Simulation summary

We ran RPBE//rev-vdW-DF2 on WOI<sub>2</sub> adsorbed on the W(110) surface (remark: the same calculation in rev-vdW-DF2 missed its lab check; some starts fell apart, so it may be short-lived) and found that its adsorption energy (negative if bound) is -4.33 eV and its formation energy (against W(s), HI(g), H2O(g) and H2(g)) is -3.32 eV.
We ran rev-vdW-DF2 on r2SCAN+rVV10 geometries on one Mo atom on a free-standing 1H-WS<sub>2</sub> sheet missing one complete WS_6 trigonal prism (remark: not checked against measurements; the empty opening is metastable; assumes that the spin changes freely; leaving the opening costs more) and found that its barrier to pass through the sheet from where it lands is 0.41 eV.
When an O atom (bonded to 1 In and 2 Zn at 1.87 to 2.09 Å) in amorphous InGaZnO4 of low density (5.24 g/cm³) (defect-free, quenched sample 1) is calculated with r2SCAN with semicore states (remark: such values missed their lab check; a learned potential made the glass), the quadrupole coupling C_Q of ¹⁷O is 5.42 MHz.
We ran r2SCAN+rVV10 on one H2O molecule in porous OSG low-k dielectric (SiCOH) with Si:CH3 = 3:2 (represented by Si<sub>27</sub>C<sub>18</sub>O<sub>45</sub>H<sub>54</sub>) (site of lowest insertion energy in one supercell, nearest atom of the unperturbed glass 2.77 Å from its center, tightest contact H–O 2.15 Å, thermal motion neglected) (remark: the glass is a bond-switching model) and found that its harmonic wavenumber of the guest with the glass held still (7th highest mode) is 110 cm-1 and its harmonic wavenumber of the guest with the glass held still (8th highest mode) is 80 cm-1.
We ran r2SCAN+rVV10 on polar orthorhombic (space group No. 29) HfO<sub>2</sub> co-substituted with La (6.25% of cation sites) and Ce (3.12% of cation sites) plus compensating O-site vacancies (1.56% of O sites) (zero stress, single Hf<sub>29</sub>La<sub>2</sub>CeO<sub>63</sub> SQS, single domain, axis 1 ∥ long axis, axis 3 ∥ P (fluorite reference)) (remark: not checked against measurements) and found that its elastic constant C44 is 90 GPa, its elastic constant C55 is 81 GPa and its elastic constant C66 is 117 GPa.
We ran ωB97M-V//ωB97X-D3(BJ) on gaseous Zr(NMe2)2(OH)⁻ (singlet, anion of: bis(dimethylamido)(hydroxo)zirconium) and found that its electronic energy of the triplet relative to the singlet is 0.52 eV.
We ran RPBE//rev-vdW-DF2 on the reaction Ru(EtCp)(dmpd)* + O* → Ru(dmpd)* + cyclo[C(CH2CH3)(O)CHCHCHCH]* on Ru(10-15) (dmpd: 2,4-dimethylpentadienyl) (remark: the saddle is only one stage's, and another may be higher; a lower path, on which other bonds change too, may exist; the barrier may be far too high, as the path may not begin at the reactant's lowest pose; DFT didn't follow the whole path) and found that its activation barrier from the separately adsorbed reactants is 3.10 eV.
We ran ωB97X-D3(BJ) on gaseous SiBrI3⁻ (doublet, anion of: bromotriiodosilane) and found that its Si-Br distance is 2.273 Å, its shortest Si-I distance (center to ligand) is 2.493 Å, its longest Si-I distance (center to ligand) is 2.638 Å, its smallest Br-Si-I angle is 100 degrees, its largest Br-Si-I angle is 103 degrees and its smallest I-Si-I angle is 102 degrees.
When gaseous Cu(SiH3)(acac) (acac: acetylacetonate) is calculated with ωB97X-D3(BJ), the dipole moment is 3.53 D.
When SiI<sub>4</sub> adsorbed on the clean Si-Co-Si-terminated CoSi<sub>2</sub>(111) surface (molecular adsorbate, areal density 0.91 nm⁻²) is calculated with r2SCAN+rVV10 (remark: at best metastable, as a reacted form is lower in r2SCAN+rVV10), the net Bader charge on the adsorbate is -0.46 e and the work function change on adsorption is -0.72 eV.
When single Cu atom on free-standing monolayer 1H-WSe<sub>2</sub> with one Se of the top layer substituted by O (TS for passing through the sheet) is calculated with r2SCAN+rVV10, the height above the sheet's mid-plane is 0.99 Å, the Bader charge of Cu is 0.10 e, the Hirshfeld moment of Cu is 0.00 μB, the net spin moment is 1 μB, the shortest Cu-Se distance is 2.21 Å and the shortest Cu-W distance is 2.50 Å.
We ran transition-state theory on HSE06-D3(BJ)//r2SCAN+rVV10 on RuO4 adsorbed on a full inhibitor layer of octylphosphonic acid (bound by OctPO3H2 + OH* → PC8H18O3* + H2O; 0.7 per nm²) on model SiOCH: methylated a-SiO<sub>2</sub>, 2.8 Si-CH<sub>3</sub> nm⁻², 1.4 OH nm⁻² (10 Pa gas pressure, 1.45 nm² cell) (remark: not checked against measurements; one patch of a glass that a learned potential made; the slab may have a lower form; with estimated vibrations) and found that its log10 of the equilibrium fractional coverage by the intact molecule, ignoring reactions (250 °C) is -7.5.
When Heusler AlZrNi<sub>2</sub> ((001) surface orientation, in-plane transport direction orthogonal to [110], no grain boundaries, purely diffuse surface scattering) is calculated with RPBE + a Boltzmann size-effect model (remark: not checked against measurements; its bulk resistivity comes from a calculation that missed its lab check; the lattice has imaginary phonons at 295 K in one or more functionals), the thin-film resistivity at 295 K (5 nm thick) is 64.2 μΩ cm, the thin-film resistivity at 295 K (10 nm thick) is 61.7 μΩ cm and the thin-film resistivity at 295 K (20 nm thick) is 60.5 μΩ cm.
We ran LAK on r2SCAN geometries on an O atom (neighbours Ga at 1.85 Å (which has 4 O), Ga at 1.90 Å (4 O), Ga at 1.96 Å (5 O); 2.46 Å from the defect) at an O vacancy holding two H (charge +1; as two H on metals; the missing O was bonded to 1 In and 3 Ga; nearest metals Ga at 2.1 Å, Ga at 2.3 Å, In at 2.3 Å, Ga at 2.9 Å and In at 3.6 Å) in amorphous In-Ga mixed oxide with a molar In-to-Ga ratio of 1:5 (remark: a learned potential made the glass; the structure isn't a minimum in HSE06; this form is never the stable one in HSE06) and found that its net s spin on the atom (in its PAW sphere) is 0.003 electrons and its net p spin on the atom (in its PAW sphere) is 0.071 electrons.
We ran r2SCAN with semicore states on a Zn atom (bonded to 4 O at 1.89 to 2.01 Å) in amorphous Ga-Zn oxide (Ga:Zn = 1:1) (defect-free, quenched sample 2) (remark: such values missed their lab check; a learned potential made the glass) and found that its quadrupole coupling C_Q of ⁶⁷Zn is 17.7 MHz.
We ran CCSD(T)//ωB97X-D3(BJ) on the gas-phase dissociation SeCl(NH2) → SeCl + NH2 (remark: not checked against measurements) and found that its bond dissociation energy at 0 K is 2.59 eV.
When gaseous AlClBr2 (name: dibromochloroaluminium) is calculated with binary-encounter-Bethe (BEB) theory on Hartree-Fock orbitals with an ωB97M-V threshold (remark: not checked against measurements), the peak total electron-impact ionization cross section is 13.0 Å² and the electron energy at the peak of the ionization cross section is 64 eV.
When AlMe3 adsorbed on Si(111), with one OH on each top Si atom (molecular adsorbate, areal density 0.87 nm⁻²) is calculated with RPA+rSE@PBEsol//r2SCAN+rVV10 (remark: not checked against measurements; an idealized termination; counts from the monomer, though the vapour can be largely dimers), the adsorption energy (negative if bound) is -1.16 eV.
We ran RPBE on Ta (elemental tantalum) (space group Im-3m) (strained along the (100) plane normal, no lateral cell relaxation) (remark: past the first instability in r2SCAN) and found that its true tensile stress (at 21% tensile strain) is 27.9 GPa, its true tensile stress (at 24% tensile strain) is 29.4 GPa, its true tensile stress (at 27% tensile strain) is 30.2 GPa and its true tensile stress (at 30% tensile strain) is 30.7 GPa.
We ran r2SCAN+rVV10 on the W/o-Hf<sub>0.5</sub>Zr<sub>0.5</sub>O<sub>2</sub>/W stack in short circuit ((001)-oriented Pca2_1 film, (110)-oriented metal) (8-cation-layer monodomain film, cation-ordered, sharp interfaces, bcc W electrodes strained to the film lattice, 1/2 excess F per terminal cation at the top interface, P referenced to cubic fluorite and directed away from the top electrode) (remark: not checked against measurements; includes any change in the interface's reconstruction) and found that its energy change from the stoichiometric interface (relative to F2 at 0 K, uncorrected) is -4.08 eV per F added.
We ran scalar-relativistic ωB97M-V on the potassium–manganese neutral-atom pair in isolation (lowest-lying state found, measured from the free-atom dissociation limit) (remark: not checked against measurements) and found that its interaction energy (0.2 Å apart) is 9061.7 eV, its interaction energy (0.25 Å apart) is 5671.0 eV, its interaction energy (0.3 Å apart) is 3704.6 eV, its interaction energy (0.35 Å apart) is 2492.3 eV, its interaction energy (0.4 Å apart) is 1731.9 eV and its interaction energy (0.45 Å apart) is 1247.3 eV.
We ran unimolecular rate theory on r2SCAN-D4//PBE0-D3(BJ) on gaseous Co(acac)3 (10 Pa in 100 Pa of N2, acac: acetylacetonate) (remark: the same calculation in ωB97M-V missed its lab check on main-group rates; the fastest channel needs a change of spin, so may be far slower) and found that its log10 of an upper bound on the total one-step unimolecular decomposition rate in s⁻¹ (100 °C) is -11.5, its log10 of an upper bound on the total one-step unimolecular decomposition rate in s⁻¹ (200 °C) is -4.1, its log10 of an upper bound on the total one-step unimolecular decomposition rate in s⁻¹ (300 °C) is 0.7, its log10 of an upper bound on the total one-step unimolecular decomposition rate in s⁻¹ (400 °C) is 4.1 and its temperature at which an upper bound on the total one-step unimolecular decomposition rate reaches 0.01 s⁻¹ is 240 °C.
When a free-standing Hf<sub>0.5</sub>Zr<sub>0.5</sub>O<sub>2</sub> slab (parent phase: antipolar orthorhombic Pbca, orientation: (010), cation layers: 6) (bare slab with cations ordered in alternating Hf and Zr planes, Miller indices for a 10.0 × 5.2 × 5.1 Å cell) is calculated with r2SCAN+rVV10 (remark: the same calculation in HSE06 missed its lab check; the k-mesh can miss a band edge), the ionisation energy (from the bulk band edge, face with the higher vacuum level) is 9.11 eV and the ionisation energy (from the bulk band edge, face with the lower vacuum level) is 8.21 eV.
When the reaction SnH4(g) → SnH3* + H* (dissociative adsorption; SnH3 goes to the Ge atom and H to the Si atom) at the two atoms of one dimer (bare Si and bare Ge) on otherwise H-covered Si(001) with a (2×1) reconstruction (lateral cell area of 2.36 nm²) is calculated with transition-state theory on rev-vdW-DF2//r2SCAN+rVV10 (remark: r2SCAN+rVV10 missed its lab check on barriers), the log10 of the rate of crossing the barrier in s⁻¹ (from the gas at 1 Torr, per free site, 600 °C) is 4.5, the log10 of the rate of crossing the barrier in s⁻¹ (from the gas at 1 Torr, per free site, 800 °C) is 4.2, the log10 of the rate of crossing the barrier in s⁻¹ (from the gas at 1 Torr, per free site, 1000 °C) is 4.0, the log10 of the rate constant of crossing the barrier in s⁻¹ (from the adsorbed state, 400 °C) is 11.6, the log10 of the rate constant of crossing the barrier in s⁻¹ (from the adsorbed state, 600 °C) is 11.8 and the log10 of the rate constant of crossing the barrier in s⁻¹ (from the adsorbed state, 800 °C) is 11.9.